DFT results

## Hg$_{6}$(PF$_{6}$)Te$_{4}$F$_{3}$ [R$\bar{3}$]
r2SCAN with independent particles and HSE06's gap results
independent-particle electronic dielectric constant: 4.20
Abbe number V$_{d}$: 11.5
spread of the absorption onset energy E$_{onset}$ between polarisations: 0.01 eV
theoretical maximum solar cell efficiency for a film 500 nm thick: 0.0 %
abs. coeff. (589 nm): 0.00 per μm

## Pb$_{3}$Br$_{2}$Cl$_{4}$ [P2$_{1}$2$_{1}$2$_{1}$]
r2SCAN+rVV10 results
theoretical density: 6.37 g/cm³
formation energy with respect to competing phases: 3 meV per atom
energy of cohesion: 3.28 eV atom⁻¹

## ScGeH [Pnma]
r2SCAN results
average volume per atom: 13 Å³/atom

## Cu$_{3}$Te$_{2}$Se [Pmmn]
r2SCAN+rVV10 results
minimum plasma energy over polarizations: 1.26 eV
fraction of incident solar radiation absorbed by a flat surface: 52 %
localized surface plasmon resonance quality factor −ε$_{1}$/ε$_{2}$ at 633 nm: 0.30
R(633 nm): 44 %
daylight transmittance at a film thickness of 10 nm: 60 %
ΔR between polarizations at 633 nm: 45 points

## chalcopyrite ZnSnP2 [I-42d]
r2SCAN results
static dielectric constant: 13
lab value: static permittivity 10 (chalcopyrite, 300 K)

## Na$_{2}$TiSe$_{2}$S [Imm2]
r2SCAN+rVV10 results
formation energy with respect to competing phases: 9 meV per atom

## K$_{2}$Ge$_{2}$O$_{3}$ [R$\bar{3}$m]
HSE06 results
calculated band gap E$_{g}$: 2.0 eV

## Sn2Sb2Se5 [C2/m]
r2SCAN+rVV10 results
net magnetization: 0.0 μ_B/atom

## K$_{2}$PtSb$_{2}$ [Cmcm]
r2SCAN+rVV10 results
formation energy per atom: -0.4 eV atom⁻¹

## LiMg$_{3}$Ge [P4/nmm]
r2SCAN results
fraction of incident solar radiation absorbed by a flat surface: 44 %
localized surface plasmon resonance quality factor −ε$_{1}$/ε$_{2}$ at 250 nm: 1.70
R(250 nm): 70 %
daylight transmittance at a film thickness of 10 nm: 16 %

## Zn2SeBr2 [P-4m2]
HSE06+D3 results
net magnetization: 0.0 μ_B/atom

## AgBiI4 [Imma]
r2SCAN, of the electrons alone results
linear birefringence: 0.267
index of refraction (n): 2.444

## InTe [C2/m]
r2SCAN+rVV10 results
energy per unit area required to peel a layer from the bulk: 17.7 meV/Å²

## Y$_{4}$MgAg$_{3}$ [Im$\bar{3}$m]
PBEsol with the coupling to phonons results
Sommerfeld constant γ: 23.22 mJ/(mol K²)

## ordered CuGa$_{0.5}$Al$_{0.5}$S$_{2}$ [I$\bar{4}$], temperature: 300
r2SCAN results
maximum directional lattice thermal conductivity at 300 K from the Boltzmann transport equation with r2SCAN: 8.36 W/m·K
average lattice thermal conductivity κ$_{L}$ at 300 K without isotope scattering (Boltzmann transport equation, r2SCAN): 8.30 W/m·K
four-phonon contribution to the total scattering rate of heat-carrying phonons at 300 K (BTE, r2SCAN): 14 %
κ-weighted median phonon MFP (r2SCAN, BTE, 300 K): 301.9 nm

## zinc blende CdS [F$\bar{4}$3m]
r2SCAN, averaged at 300 K results
average hole effective mass: 0.88 m0
lab value: CdS (P63mc): hole mass 0.8 m_e (density-of-states)